r2SCAN predicts that a threefold-coordinated C atom on a top-layer Si site (three C neighbors, one dangling bond) near the polar 4H-SiC/SiO2 interface in model 4 (0.9 Å into the 4H-SiC from interface 1, the Si face, (0001), of 4H-SiC against SiO2, total charge 0, reaction: C-H + HF → C-F + H2) (remark: one path at one site in one model; an end point may not be fully relaxed; more than one step, with one saddle converged; a lower spin state wasn't relaxed; not checked against measurements) has an energy at the top of the reaction barrier, taking the isolated uncharged passivated site plus HF in vacuum as zero of 4.05 eV. PBEsol predicts that a single Ni self-diffusion hop by the vacancy mechanism in dinickel silicide (Ni2Si) [Pnma] (2.61 Å jump with fractional vector 0.37, 0, 0.27, from the 4c Ni site whose nearest neighbor is Si at 2.32 Å to the 4c Ni site whose nearest neighbor is Si at 2.29 Å) (remark: not checked against measurements) has a migration energy Em of 1.48 eV and a reverse barrier height Eb(reverse) of 1.41 eV. r2SCAN gives a Si vacancy (V_Si) near the interface of a coherent Si0.5Ge0.5 film on Si(001) (2.0 Å into the Si from interface 1, at a site bonded to 4 Si) (remark: one site in one model; a nearby site is lower; a lower state of another sort isn't counted; the same calculation in HSE06 missed its lab check) an effective correlation energy U_eff at charge state +1 of 0.12 eV, an effective correlation energy U_eff at charge state 0 of 0.38 eV and an effective correlation energy U_eff at charge state -1 of -0.03 eV. RPBE gives the Σ79 (10 7 3)[-111] symmetric tilt grain boundary in bcc Mo (remark: the same calculation in r2SCAN missed its lab check) an EGB of 1.889 J m-2. transition-state theory on optB88-vdW//r2SCAN+rVV10 predicts that the reaction Hf(NMe2)4 → Hf(NMe2)3* + NMe2* (Hf(NMe2)4 = tetrakis(dimethylamido)hafnium) at a full inhibitor layer of 1-octanethiol (bound by OctSH → C8H17S* + ½ H2; 6.1 per nm²), less one molecule per cell, on clean (111) facet of Cu (1.48 nm² cell, gas at 10 Pa) (remark: not checked against measurements; a surface atom is drawn up, over an unknown barrier; from a constrained structure, not a true saddle; the inhibitors move aside, over an unknown barrier; with estimated vibrations) has a log k (base 10, k in s⁻¹) for the surface reaction from the adsorbed state at 250 °C of -57.5. r2SCAN predicts that W at the coincidence interface of Ru(0001) with Ti-terminated TiN(111) (one solute atom per 1.01 nm², matched at 16:13 surface cells, rotated by 13.9°, TiN strained by 0.3% and 0.3%) (remark: this method missed its lab check; an idealized interface, with no sites tried inside the TiN; the conductor would break within itself first) has an effect of solute on work of separation, per solute atom, Rice-Wang (positive = cohesion-enhancing, negative = embrittling), Ru-side fracture surface carrying the solute of -0.32 eV and a change in ideal work of separation per area, solute remaining on the Ru surface of -0.05 J m-2. r2SCAN+rVV10 gives tetragonal (P42/nmc) HfO2 with N on 9.38% of the anion sites and compensating vacancies on 4.69% of the O sites (stress-free, Hf32O55N6 cell) (remark: not checked against measurements) a smallest of the three pseudocubic lattice parameters of 5.049 angstrom, a bpc (apc ≤ bpc ≤ cpc) of 5.063 angstrom and a pseudocubic long-axis length of 5.115 angstrom. r2SCAN+rVV10 gives the reaction Zr-O-H* + Hf(NMe2)4 → Zr-O-Hf(NMe2)3* + HNMe2 (next cycle's ligand exchange; following O-H* + ZrCl4 → O-ZrCl3* + HCl and then O-ZrCl3* + H2O → O-ZrCl2(OH)* + HCl and then O-ZrCl2(OH)* + H2O → O-ZrCl(OH)2* + HCl and then O-ZrCl(OH)2* + H2O → O-Zr(OH)3* + HCl; the grafted Zr is bonded to one O and one OH of the surface) on α-cristobalite SiO2(101) with 4.9 single silanols per nm² (1.63 nm² cell) (remark: this method missed its lab check on barriers; a lower path may exist) a forward reaction barrier from the adsorbed state of 0.15 eV, an apparent activation energy (TS relative to the separated reactants) of -1.96 eV, an Ea,rev (from adsorbed products) of 1.03 eV and an effective energy barrier including the desorption step (largest climb from any state to any later state) of 1.47 eV. RPBE + defect scattering theory gives a rhodium dopant on a nickel site in nickel monoaluminide (NiAl) [Pm-3m] (remark: not checked against measurements) a residual resistivity increase per at.% of defects, dilute limit of 2.18 μΩ cm per at.%. ωB97X-D3(BJ) predicts that gaseous Ir(Me-amd)(C2H4)2⁻ (doublet, anion of: (N,N'-dimethylacetamidinato)bis(ethylene)iridium) has a ZPE correction of 6.439 eV. transition-state theory with Eckart tunneling on PW6B95-D3(BJ)//ωB97X-D3(BJ) gives the gas-phase reaction HCl + Si(NH2)(OSiH3)3 → NH3 + SiCl(OSiH3)3 (second reactant: a molecular model of an amino group on oxide; surface modeled: silicon oxynitride) (remark: not checked against measurements; overstated, as the saddle lies below the reactants) a base-10 logarithm of the limiting high-pressure rate constant k∞ in cm³ molecule⁻¹ s⁻¹ at 100 °C of -15.4, a base-10 logarithm of the limiting high-pressure rate constant k∞ in cm³ molecule⁻¹ s⁻¹ at 200 °C of -15.3, a base-10 logarithm of the limiting high-pressure rate constant k∞ in cm³ molecule⁻¹ s⁻¹ at 300 °C of -15.1 and a base-10 logarithm of the limiting high-pressure rate constant k∞ in cm³ molecule⁻¹ s⁻¹ at 400 °C of -15.0. r2SCAN+rVV10 gives wurtzite-type Al0.67Sc0.33N containing Ge at 18.8% of cation sites and charge-balancing cation vacancies at 6.25% of cation sites (stress-free, one quasi-random Al20Sc16Ge9N48 cell, uniform polarization reversal through the layered hexagonal structure) (remark: not checked against measurements) a ferroelectric switching barrier of 123.0 meV per formula unit, a reaction energy of polarization switching, E_final − E_initial, without dopant rearrangement of 7.7 meV per formula unit and a Ps along c (ΔP/2) of 102.8 μC cm⁻². r2SCAN predicts that slip by 1/6[11-2] on (111) in ZnSe [F-43m] (in the glide set, with 2×10²⁰ free electrons per cm³) (remark: not checked against measurements) has an unstable SFE with out-of-plane relaxation only of 711 mJ/m², a fractional slip displacement at the energy maximum, relaxed only along the plane normal of 0.5, an ideal shear strength (atoms relaxed only normal to the slip plane) of 10.28 GPa and a generalized stacking fault energy (GSFE) at the end of the slip path, relaxed only normal to the fault plane of 20.9 mJ/m². PBEsol on HSE06 geometries gives a complex of a carbon interstitial and a carbon interstitial in elemental silicon (Si) (charge -1, spin 1/2, about Cs symmetry, nucleus: Si with 2 C at 1.78 to 1.86 Å and 3 Si at 2.32 to 2.48 Å, 1.86 Å from the atom with the most spin, mean of 2 alike) (remark: the isotropic part lacks core polarization) an isotropic hyperfine constant a(²⁹Si) of 17.1 MHz and an axial component b of the ²⁹Si hyperfine tensor (A∥ = a + 2b) of -0.44 MHz. HSE06 predicts that a fluorine dopant on an oxygen site in ordered Hf0.5Zr0.5O2 [Pc] (an ordered alloy, in its lowest form at each charge) (remark: not checked against measurements) has a relaxation volume in charge state 0 of 2.9 Å³. ωB97M-V//ωB97X-D3(BJ) gives the fragmentation of gaseous BClBr⁺ to BBr⁺ and a neutral Cl atom (remark: not checked against measurements) a dissociation energy (T = 0 K) of 6.08 eV. ωB97X-D3(BJ) predicts that gaseous SnCl3Br⁺ (doublet, cation of: bromotrichlorotin) has a ZPE correction of 0.124 eV, a lowest harmonic vibrational frequency of 67 cm^-1 and a harmonic wavenumber of the highest-frequency mode of 472 cm^-1. r2SCAN predicts that a complex of a phosphorus dopant on a silicon site and a nitrogen dopant on a carbon site in 4H-carborundum [P6_3mc] (4H polytype, charge 0, on the C site with 4 Si at 1.88 to 1.90 Å and the Si site with 4 C at 1.88 to 1.89 Å) has an average partial charge from Bader analysis of 2 carbon atoms 2.2 Å away from the defect center of -2.49 e, a net atomic charge from Bader analysis for one C atom 2.3 Å from the center of the defect of -2.50 e, an average partial charge from Bader analysis of 3 silicon atoms 2.5 Å away from the defect center of 2.81 e, a net atomic charge from Bader analysis for one C atom 2.9 Å from the center of the defect of -2.72 e, an average partial charge from Bader analysis of 3 silicon atoms 3.7 Å away from the defect center of 2.73 e and an average partial charge from Bader analysis of 2 carbon atoms 3.9 Å away from the defect center of -2.74 e. r2SCAN + T-matrix and Boltzmann transport predicts that a molybdenum dopant on an aluminum site in zinc-blende aluminum monophosphide (charge +1, 2 unpaired electrons, no free-carrier scattering, 1e20 defects/cm³) (remark: this method missed its lab check on dopants that give free carriers; the defect's scattering is probably a little low; leaves out scattering by the defect's spin or reorientation) has an average phonon-defect scattering rate at 1 THz of 0.30 ns⁻¹, an average phonon-defect scattering rate at 1.5 THz of 2.0 ns⁻¹, an average phonon-defect scattering rate at 2 THz of 11 ns⁻¹, an average phonon-defect scattering rate at 3 THz of 220 ns⁻¹, an average phonon-defect scattering rate at 4 THz of 90 ns⁻¹ and an average phonon-defect scattering rate at 6 THz of 72 ns⁻¹. r2SCAN+rVV10//rev-vdW-DF2 gives the reaction Rh(acac)(CO)2* → Rh(CO)2* + acac* on Rh(111) precovered with 10.2 H per nm² (1.57 nm² cell, acac: acetylacetonate) (remark: the same calculation in rev-vdW-DF2 missed its lab check on clean surfaces' barriers; the barrier may be too high, as the path starts above the reactants' lowest state; the slab's lower magnetic state isn't used) an activation energy from the adsorbed reactant of 1.39 eV, an ETS relative to the gas-phase reactant of -2.13 eV and a transition-state destabilisation relative to the clean surface, both energies referenced to the gas (positive = less stable) of 0.86 eV. rev-vdW-DF2 predicts that Ti7Br16 [Pnnm] (remark: has imaginary modes; open d shells are described poorly without a U; only collinear orders in a small cell were searched) has a total magnetization per formula unit of 0.00 Bohr magnetons and a highest magnetic moment on any atom of 1.39 Bohr magnetons. r2SCAN + a Boltzmann size-effect model gives ZnPd5P [P4/mmm] ((001) top surface, current in that plane and perpendicular to [100], single crystal with fully diffuse surfaces) (remark: not checked against measurements; its bulk resistivity comes from a calculation that missed its lab check) a resistivity of a 5 nm wide square wire at 295 K of 42.1 μΩ cm, a resistivity of a 10 nm wide square wire at 295 K of 27.3 μΩ cm and a resistivity of a 20 nm wide square wire at 295 K of 19.8 μΩ cm. r2SCAN gives polar orthorhombic (Pca21) HfO2 with Sc on 6.25% of the cation sites and F on 3.12% of the anion sites (stress-free, one quasi-random Hf30Sc2O62F2 cell, uniform polarization reversal through the tetragonal structure) (remark: the same calculation in r2SCAN+rVV10 missed its lab check; real films switch at far lower fields) an intrinsic coercive field from the maximum slope of the switching path, forward of 19.0 MV/cm and an intrinsic coercive field from max. dE/dP along the path, backward switching of 17.0 MV/cm. transition-state theory on PBE0-D3(BJ) gives the gas-phase reaction Ti(tBu)(NMe2)3 → TiH(NMe2)3 + Me2C=CH2 (remark: not checked against measurements) a log10(k∞/s⁻¹) at 200 °C of -3.9, a log10(k∞/s⁻¹) at 300 °C of -0.9 and a log10(k∞/s⁻¹) at 400 °C of 1.2.